DFT results

Crystal; Symmetry; Case; Method; Remark; Result
Pd2NiPtGe4; Pm, No. 6; biaxial ε_∥ = -1.5%, (100) plane; DFT-PBEsol; -; "longest distance from Ni to its first shell of neighbours 2.515 Å; strain normal to the (100) plane 1.656 %"
ordered NiGe0.25Si0.75; Pm, No. 6; biaxial ε_∥ = +2.4%, (010) plane; DFT-PBE; -; "longest distance from Ni to its first shell of neighbours 2.862 Å; strain normal to the (010) plane -4.016 %"
CoPt4Ni3Si8; Pm; -; DFT-PBE; doubtful: the result may have an error that comes from the set-up or the analysis; longest distance from Ni to its first shell of neighbours 2.780 Å
MnFe2Pt4Ni5; Pmm2; +3% uniaxial strain along [100]; DFT-PBEsol; -; "longest distance from Ni to its first shell of neighbours 2.736 Å; mean transverse strain -1.031 %"